Compound; Case; Functional; Remark; Rh 3d5/2 BE (vs. EF, one-point calibration to experiment) [eV]; XPS chemical shift of Rh 3d5/2 from the substrate component [eV]
bare Rh(111); "surface Rh atom (bonded to 9 Rh, and to N of the adsorbate; 0.1 Å above the adsorbate-free surface's top heavy atom) beside intact adsorbed tBuNH2, coverage 1.01 per nm²"; PBEsol ΔSCF on r2SCAN+rVV10 geometries; its lab check passed, but had no case like this; 307.10; -0.12